Simulation summary

| crystal | symmetry | case | method | remark | result |
|---|---|---|---|---|---|
| β-ZrF$_{4}$($\bar{1}$11) slab | - | reaction Zr(OCH3)2* + F* + CH3OH(g) → Zr(OCH3)3* + HF(g) at a top Zr atom (originally bonded to 6 F), 1.80 nm² slab cell | RPBE//r2SCAN+rVV10 | not checked against measurements; a state may be metastable | reaction energy of the ligand's uptake 0.81 eV |
| bare (0001)-oriented cobalt surface | - | surface Co atom (bonded to 9 Co, and to Cl and W of the adsorbate; 0.1 Å above the adsorbate-free surface's top heavy atom; one of 4 alike) beside reacted WCl6 (split into Cl4W (on Co) and 2 × Cl (on Co)), coverage = 1.19/nm2 | r2SCAN on r2SCAN+rVV10 geometries | other products may be lower | ground-state Bader charge of Co 0.12 e; final-state Bader charge of Co, including the core-hole charge 0.00 e; site-resolved Co spin moment in the electronic ground state 1.84 μB; Co local spin moment in the core-ionized state 0.49 μB |
| ZrO$_{2}$ (polar orthorhombic, No. 29) doped with Sc on 6.25% of cation sites and H on 3.12% of anion sites | - | no applied stress, one quasirandom Zr$_{30}$Sc$_{2}$O$_{62}$H$_{2}$ supercell, single-domain homogeneous reversal, Pbcm-mediated, O crossing from one side of the cation planes to the other | r2SCAN+rVV10 | - | saddle-point volume per cation site 33.03 Å^3; calculated energy gap (at the transition state) 4.52 eV |
| interstitial O$_{2}$ molecule in a-InGaZnO of composition In:Ga:Zn = 3:1:2 | - | averaged over sites neighbouring voids | DD-PBE0 | a learned potential made the glass; not checked against measurements, and a related check on crystals missed | effective correlation energy U 0.15 eV |
| GaAs (F-43m) with a substitutional thallium concentration of 1.4×10²¹ cm⁻³ (6.25% of the gallium sublattice) | - | neutral dopants arranged periodically, fixed undoped r2SCAN cell, without spin-orbit interaction | HSE06 on r2SCAN geometries | not checked against measurements | energy of the L valley above the CBM (undoped) 0.414 eV; dopant-induced change in the L-valley offset from the conduction band edge 0.005 eV |
| AbC BcA parallel bilayer of CdI$_{2}$-structured CaBr$_{2}$ | - | stacking sequence read from the bottom up, capital letters denote anions | optB86b-vdW | not checked against measurements | VB edge position relative to E$_{vac}$ on the upper side -7.547 eV; CBM energy referenced to the top-surface vacuum level -2.866 eV |
| gaseous Ti(vinyl)4 | - | name: tetravinyltitanium | binary-encounter-Bethe (BEB) theory on G0W0 levels//ωB97X-D3(BJ) | not checked against measurements | peak value of the total electron ionisation cross-section Q$_{ion}$ 26.2 Å²; electron ionization (EI) cross-section peak energy 70 eV |
| monoclinic hafnium dioxide | P2$_{1}$/c | $\mathrm{C_{O}}$-$\mathrm{Y_{Hf}}$ complex, charge +2, spin 1/2, on the O site with 3 Hf at a mean 2.08 Å, about C1 symmetry, nucleus: O with 1 C at 1.37 Å, 1 Hf at 2.12 Å and 1 Y at 2.29 Å, 1.37 Å from the atom with the most spin | HSE06 | - | ¹⁷O isotropic hyperfine coupling constant -14.1 MHz; ¹⁷O dipolar hyperfine coupling T (A∥ = a$_{iso}$ + 2T) -21.3 MHz; ¹⁷O NQCC -7.70 MHz; asymmetry parameter of the electric-field-gradient (EFG) tensor 0.49; net unpaired spin inside the atomic Voronoi polyhedron 0.121 electrons; s contribution to the site's PAW-sphere spin magnetisation 0.002 electrons |
| H_O (one H on an O site) in amorphous SnO$_{2}$ | - | H attached to Sn (1.73 Å) and a second Sn (2.27 Å), 2.47 Å from the closest O, charge state q = +1 | r2SCAN | a learned potential made the glass; this method's wavenumbers just missed their lab check | maximum harmonic vibrational wavenumber of H 1798 cm-1; Bader charge on H -0.36 e |
| fluorinated bixbyite In2O3(111), with 3.4 F per nm² | - | reaction In* + 3 F* + CH3COOH(g) → In vacancy + InF2(CH3COO)(g) + HF(g) at a top In atom (originally bonded to 3 O and 3 F), 1.78 nm² cell | HSE06-D3(BJ)//r2SCAN+rVV10 | r2SCAN+rVV10 missed its lab check on which materials etch | ΔE$_{overall}$ per atom removed 5.49 eV |
| Ga3AlP4 | P-43m | interstitial Ti, an ordered alloy | r2SCAN with HSE06 band edges | a lower state may be missing; less sure for a partly filled d or f shell | (+/2+) CTL above the VBM 0.68 eV; (+/2+) CTL below the CBM 1.61 eV; (0/+) CTL above the VBM 1.98 eV; (0/+) CTL below the CBM 0.31 eV |
| hexagonal lanthanum(III) oxide | P$\bar{3}$m1 | $\mathrm{Ni_{La}}$, total spin moment of 4 μB in the +1 charge state and 3 μB in the 0 charge state | r2SCAN | the same atoms are lower as another defect; such energies were too low in their lab check | vertical transition energy for radiative electron capture, initial charge state +1 3.35 eV |
| amorphous oxide of Ga and Zn in the atomic ratio 1:1 | - | Zn atom (with a share of the trapped electrons; neighbours O at 1.91 and 1.97 Å; nearest metal Ga at 2.41 Å; 2.61 Å from the defect) at interstitial H (charge -1; as a hydroxyl; nearest metals Zn at 2.4 Å, Ga at 2.5 Å, Ga at 2.6 Å, Zn at 2.6 Å and Ga at 2.9 Å) | LAK ΔSCF on r2SCAN geometries | not checked against measurements; a learned potential made the glass; metals trap two of the electrons; without the cell's charged background, about 0.2 eV higher per unit of positive charge | zinc 2p core-level binding energy minus its mean value in the film without defects 0.05 eV |
| NH$_{2}$/NH-terminated β-Si$_{3}$N$_{4}$(0001) (6.0 and 6.0 nm⁻², respectively) | - | reaction N-Ti(NH2)2(NMe2)* + NH3 → N-Ti(NH2)3* + HNMe2 (co-reactant's ligand exchange; following N-H* + Ti(NMe2)4 → N-Ti(NMe2)3* + HNMe2 and then N-Ti(NMe2)3* + NH3 → N-Ti(NH2)(NMe2)2* + HNMe2 and then N-Ti(NH2)(NMe2)2* + NH3 → N-Ti(NH2)2(NMe2)* + HNMe2; the grafted Ti is bonded to one NH of the surface), A$_{cell}$ = 1.50 nm² | HSE06-D3(BJ)//r2SCAN+rVV10 with a CCSD(T) cluster correction | not checked against measurements | ΔE$_{ads}$ of the pre-reaction complex (negative when bound) -0.54 eV; energy of the separated products relative to the separated reactants 0.32 eV; ΔE (separated reactants → adsorbed products, before desorption) 0.08 eV; energy of desorption of the volatile reaction product 0.24 eV |
| interstitial O near the interface of amorphous HfO2 on amorphous InGa3Zn2O8 | - | 0.1 Å into the amorphous HfO2 from interface 2, bonded to 1 In + 2 O at charge +2, bonded to 2 Ga + 1 In + 1 Zn at charge -2 | HSE06 | one site in one model; the defect moves or rebonds away from this site | integrated spin density in charge state 0 0.00 μB; shortest bond length of the O atom, to Ga, charge state 0 1.880 angstrom; IAO atomic charge of O for the defect in charge state 0 -0.85 e |
| an antiparallel bilayer of GaSe-type AlS on PtS2 sliding from AbC AccA to AbC BaaB stacking | - | sites lettered from the bottom, anions in capitals, strained to a common lattice | optB86b-vdW | not checked against measurements | in-plane lattice constant 3.553 angstrom; change in the potential step ΔV = V(vacuum above) − V(vacuum below) -84.8 mV; magnitude of ΔP_2D/2 on switching (out-of-plane dipole per unit area) 0.375 pC/m; peak interlayer shear stress out of AbC AccA stacking 404 MPa |
| amorphous oxide of Ga and Zn in the atomic ratio 2:1 | - | Zn atom (bonded to 4 O; 3.33 Å from the defect) at an O vacancy holding one H (charge -1; as H on metal; the missing O was bonded to 3 Ga; nearest metals Ga at 1.5 Å, Ga at 2.0 Å, Zn at 2.7 Å, Ga at 2.8 Å and Zn at 3.4 Å) | r2SCAN | not checked against measurements; a learned potential made the glass; metals trap two of the electrons; without the cell's charged background, about 0.2 eV higher per unit of positive charge; with the core hole its sign may differ | Zn 1s XPS binding energy shift (initial-state approximation) referenced to the mean of all Zn sites in the defect-free film -0.06 eV; initial-state Zn 1s core-level binding energy shift relative to the same atom in the defect-free structure -0.22 eV |
| a free-standing (001) film of 8 cation layers cut from polar orthorhombic (Pca21) Hf0.5Zr0.5O2 | - | polar axis c, Hf and Zr in alternate planes, with 2 H2O taken up on each face and 1 × (H⁺ taken off on the positive face and H⁺ added on the negative face) per 26 Å² cell | LDA on r2SCAN+rVV10 geometries | not checked against measurements; rough, as the bare film leaves this phase | E$_{ads}$(H$_{2}$O) per cell vs. the bare slab (negative = favourable) -7.710 eV |
| a single Ru adatom at an A step (with a square microfacet) of Pd(111) | - | - | transition-state theory on r2SCAN+rVV10 with PBEsol's prefactor | this method missed its lab check on barriers; the adatom is metastable, as it's lower once it enters or rearranges the surface; the slab's magnetism may be an artefact | Γ$_{edge}$ per path for hops along the step foot at 25 °C 800 s⁻¹; Γ$_{edge}$ per path for hops along the step foot at 100 °C 72000 s⁻¹; Γ$_{edge}$ per path for hops along the step foot at 250 °C 1.2e+07 s⁻¹; Γ$_{edge}$ per path for hops along the step foot at 400 °C 2.1e+08 s⁻¹ |
| shorted capacitor of tetragonal (P42/nmc) Hf0.5Zr0.5O2 (100) between RuAl(110) electrodes | - | 8 cation planes thick, ordered alloy, clamped to the polar phase's lattice, pseudocubic indices, fourfold axis in the plane along the polar phase's long axis, CsCl-type RuAl strained to fit the film, abrupt single-domain model | RPBE on r2SCAN+rVV10 geometries | not checked against measurements | through-thickness electric field in the film (absolute value) 0.1 MV/cm |
| non-crystalline HfO$_{2}$ layer over a non-crystalline InGaZn$_{4}$O$_{7}$ underlayer | - | added N atom (bonded to 1 H at 1.02 Å, 2 Ga at 1.90 to 1.91 Å and 1 Zn at 2.00 Å; 6.7 Å into the amorphous InGaZn4O7 from the interface) at N on O's site with added H (charge 0; 6.8 Å into the amorphous InGaZn4O7 from the interface) in a stack | HSE06 | one small model of the interface | nitrogen partial atomic charge (IAO scheme, ground state) -1.04 e |
| vacancy-compensated In-doped Zn$_{0.67}$Mg$_{0.33}$O in the layered hexagonal phase, kept flat, with 12.5% In and 6.25% vacancies per cation site | - | stress-free, Zn$_{23}$Mg$_{16}$In$_{6}$O$_{48}$ SQS supercell, one configuration | r2SCAN+rVV10 | - | average QTAIM atomic charge of Zn 1.30 e; average QTAIM atomic charge of Mg 1.74 e; average QTAIM atomic charge of In 1.87 e; average QTAIM atomic charge of O -1.44 e |
| non-crystalline In–Ga–Zn oxide with [In]:[Ga]:[Zn] = 3:2:1 | - | O atom (of a hydroxyl; neighbours In at 2.26 Å (which has 6 O), In at 2.28 Å (7 O), In at 2.39 Å (6 O), In at 2.54 Å (6 O); H at 0.981 Å; 0.98 Å from the defect) at interstitial H (charge +1; as a hydroxyl; nearest metals In at 2.6 Å, In at 2.7 Å, In at 2.7 Å, Ga at 2.8 Å and In at 3.0 Å) | r2SCAN with half a core hole | such values missed their lab check; a learned potential made the glass | defect-induced shift of the same atom's O K-edge onset 2.21 eV; O K-edge XAS centroid shift vs. the same atom in the defect-free structure 1.47 eV |
| TiO$_{2}$(101) (anatase, clean surface) | - | Cl atom (bonded to Mo, and to Ti of the surface; Cl-Mo 2.43 Å, Cl-surface Ti 2.65 Å) of intact adsorbed MoOCl4, coverage = 0.86/nm2 | PBEsol ΔSCF on r2SCAN+rVV10 geometries | not checked against measurements; partly dissociated, with a bond stretched by over 18%; at best metastable, as a reacted form is lower | ΔBE(Cl 2p3/2) vs. Cl bonded to Mo in MoOCl$_{4}$(g) -1.72 eV |